Calculated properties

Task: estimate the r²SCAN result for a (1 1 2)-oriented surface of L10 ZnPd.
Answer: WF 4.48 eV

Task: estimate the r²SCAN result for a (0 2 1)-oriented surface of orthorhombic Ni4Ca4Ge3 (Cmcm) (no spin).
Answer: specific surface energy 1.04 J m⁻²

In the lab, AlAgSe2 (I-42d) shows a band gap of 2.55 eV (chalcopyrite).
Q: What does HSE06 give for chalcopyrite AlAgSe2?
A: The calculated energy band gap is 2.34 eV.

Q: What does r2SCAN+U give for triclinic V12PbO30 (P1)?
A: The incompressibility is 71 GPa.

Q: What does DD-r2SCANH with spin-orbit coupling give for rocksaline MoMgN2?
A: The DD-r2SCANH minimum direct gap minus fundamental gap is 0.99 eV.

Task: estimate the r2SCAN, against HSE06's band edges result for Al on Ti's site in Ti3SnO8 (Immm).
Answer: donor level below the CBM 3.00 eV, trap depth of the deepest defect level, relative to the nearest band edge 0.38 eV and acceptor transition level relative to the valence band maximum 0.38 eV

Q: What does r²SCAN give for rhombohedral Ni5Ba6O15 (R32)?
A: The incompressibility is 109 GPa.

Q: What does the study of doping limits (r2SCAN, against HSE06's band edges) give for cubic Sc2ZnO4 (Fd-3m)?
A: The depth of the n-type pinning level below the bottom of the conduction band is 1.11 eV and the p-type doping limit above the VBM is 1.86 eV.

Task: estimate the r²SCAN result for K3SbO4 (P2/c).
Answer: ΔEf -1.70 eV per atom

Q: What does r²SCAN give for a (3 0 1)-oriented surface of tetragonal Pd4Ni5 (I4/mmm)?
A: The specific surface energy is 1.60 J m⁻².

Q: What does HSE06 give for rhombohedral Ga6Si5 (R-3c)?
A: The calculated energy band gap is 0.73 eV.

Task: estimate the r²SCAN result for Ag2BeSiSe4 (I-4).
Answer: volumetric mass density 5.29 g/cc, decomposition energy (negative if stable) 17 meV/atom and cohesive energy of the solid 3.52 eV per atom